[one-shot HSE06 on r2SCAN+rVV10 orbitals and geometries] free-standing (011) slab of polar orthorhombic (Pca21) HfO₂ with 8 cation layers, bulk P along [001], H₂O surface density of 3 per 37 Å² on each of the two faces (remark: not checked against measurements): bulk energy difference ΔE, parent phase minus monoclinic (P21/c) phase = 71.9 meV per cation